Compound, Case, Theory, "Distance between the slab's top and bottom atomic planes, not counting H [Å]", Minimum pair distance r_min (H atoms omitted) [Å]
cubic diamond (C), "(110) facet, H-terminated 8.8 Å slab", DFT-PBE, 7.531, 1.524